amorphous InGaZnO4 with a low mass density of 4.75 g cm⁻³, O atom (bonded to 1 In and 2 Ga; 3.40 Å from the defect) at interstitial H (charge +1; as a hydroxyl; nearest metals Ga at 2.3 Å, Ga at 2.6 Å, In at 2.7 Å, Ga at 2.9 Å and Ga at 3.1 Å)
functional: r2SCAN meta-GGA
remark: not checked against measurements; a learned potential made the glass; includes a lasting rearrangement of the glass; without the cell's charged background, about 0.2 eV higher per unit of positive charge; with the core hole its sign may differ
ΔE_B(O 1s, initial state) with respect to the pristine-film O average: 0.37 eV
initial-state chemical shift of the O 1s XPS binding energy from the same atom's defect-free value: -0.09 eV

amorphous In-Ga-Zn-O (In:Ga:Zn = 4:2:3), O atom (bonded to 2 In and 2 Zn; 3.68 Å from the defect) at interstitial H (charge -1; as a hydroxyl; nearest metals Zn at 2.3 Å, Ga at 2.5 Å, Zn at 2.6 Å, In at 2.8 Å and Zn at 2.9 Å)
functional: r2SCAN meta-GGA
remark: not checked against measurements; a learned potential made the glass; it may ionize in a larger cell; metals trap two of the electrons, and in HSE06 such forms are almost never as stable as charge +1; includes a lasting rearrangement of the glass; without the cell's charged background, about 0.2 eV higher per unit of positive charge; with the core hole its sign may differ
ΔE_B(O 1s, initial state) with respect to the pristine-film O average: -0.25 eV
initial-state chemical shift of the O 1s XPS binding energy from the same atom's defect-free value: -0.19 eV

amorphous In-Ga-Zn-O (In:Ga:Zn = 3:1:2), O atom (bonded to 2 In and 2 Zn; 3.64 Å from the defect) at an O vacancy (charge 0; the missing O was bonded to 4 In; nearest metals In at 1.7 Å, In at 2.1 Å, In at 2.2 Å, In at 2.4 Å and Ga at 3.4 Å)
functional: r2SCAN meta-GGA
remark: not checked against measurements; a learned potential made the glass; includes a lasting rearrangement of the glass; with the core hole its sign may differ
ΔE_B(O 1s, initial state) with respect to the pristine-film O average: 0.06 eV
initial-state chemical shift of the O 1s XPS binding energy from the same atom's defect-free value: -0.15 eV